First-principles data

[PET-OMat-S (machine-learned potential)] Mn3Pt2 in P4/mmm (remark: not the ground state; without LO-TO splitting): top optical phonon = 253 cm-1
[r2SCAN] AlHf2C in R-3m, #166, at the lattice parameters of Hf2GaC: computed band gap = 0.00 eV
[PBEsol] Zn3V in P63/mmc, #194 (remark: doubtful): spin polarisation near the Fermi level = 25.14 %
[PBEsol] NbLaSe4 in P2/c, #13: bulk modulus = 60 GPa
[LDA] LiRbCl2 in P4/nmm, #129 (remark: doubtful): hole mass (harmonic mean over directions) = 1.040 m_e
[HSE06] Ga3AlBP5 in R3m: computed band gap = 1.55 eV
[PBEsol] barium orthostannate in Pbam, #55: hole mass (harmonic mean over directions) = 1.479 m_e, shear modulus (Hill average) = 37.18 GPa, Young's modulus (Hill average) = 99.13 GPa, Poisson's ratio (Hill average) = 0.333, longitudinal speed of sound in a polycrystal = 4.762 km/s
[PBEsol] PdCsRbC2 in P3m1, #156: energy of formation = 0.07 eV/atom
[PBEsol] AuBa2P in Fm-3m, #225: bulk modulus = 44 GPa
[PBEsol] calcium hexafluoroplumbate in R-3, #148 (remark: doubtful: it relaxed to a cell whose proportions differ from the given one's by over 8%): elastic constant C13 = 7.39 GPa, elastic constant C33 = 28.91 GPa, elastic constant C44 = 17.97 GPa, longitudinal speed of sound in a polycrystal = 2.313 km/s, transverse speed of sound in a polycrystal = 1.644 km/s, elastic Debye temperature = 200.5 K
[r2SCAN+D3(BJ)-ATM] V2Mg2I3Br5 in Cm, #8 (remark: not the ground state): volume = 29.4 Å³/atom
[BEEF-vdW] Hf2CN4 in P-3m1, #164 (remark: without LO-TO splitting): top optical phonon = 2090 cm-1